WSeTe, atomically thin sheet by DFT (PBEsol) → average in-plane Young's modulus of the sheet 111.5 N/m
WS2 in P63/mmc, -1.5% uniaxial strain along [1-100] by HSE06@PBE → theoretical VBM–CBM gap 1.35 eV [lab value: unstrained WS2 (P63/mmc): band gap 1.4 eV (bulk, indirect)]
praseodymium cadmium carbide (Pr₃CdC) in Pm3̄m, no. 221, fixed Pr₃AlC cell by DFT (PBE) → net magnetic moment μ 1.41 μ_B/atom
Fe₂Co₂PdNi₃ intermetallic in Pmm2, no. 25 by PET-OMat-S (machine-learned potential) → compression modulus 108 GPa
lutetium yttrium aluminum oxide (LuYAl₂O₆) in P4/mmm, no. 123 by DFT (PBE) → theoretical lowest direct band-gap energy E_dir 3.634 eV
scandium gallium aluminum nitride (ScGa₂AlN₄) in P4̄2m, no. 111 by DFT (PBEsol) (remark: doubtful: it includes the strain energy of another functional's geometry) → E_f -1.04 eV atom⁻¹
hafnium zirconium tin selenide (HfZrSnSe₆) in P3m1, no. 156 by r2SCAN+D3(BJ) → harmonic average of the effective mass of holes over crystal directions 0.303 m_0
Si₂CSn in R3m, no. 160, at 4 GPa by rev-vdW-DF2 → ΔV/V0 -5.523 %